Simulation summary

DFT-r2SCAN gives the 119Sn Mössbauer parameters of Sn2InLa2 (P4/mbm) a Sn Mössbauer shift δ (w.r.t. CaSnO3 or SnO2) of 2.03 mm/s, a QS(Sn) of 1.59 mm/s, a main component Vzz of the EFG tensor at Sn of -19.1 ×10²¹ V/m² and an asymmetry parameter η of the Sn EFG tensor of 0.08.
DFT-r2SCAN gives K3NaPu2O9 (P-3m1) an E_f of -2.30 eV per atom.